Calculated properties

C14H8Te2 (P21/c) by rVV10 => energy of formation 0.06 eV per atom
Mo2Ir3Co3 (Pm), +1% uniaxial strain along [100] by PET-OMat-S (machine-learned potential) => energy relative to the unstrained cell 1.521 meV/atom, uniaxial stress, positive in tension 3.587 GPa